A random solid solution of Mo₀.₀₄₈Pt₀.₉₅₂S₂ [P-3m1] was studied in r2SCAN+rVV10, where its mean magnitude of ms(Mo) inside atomic spheres equals 1.25 μ_B.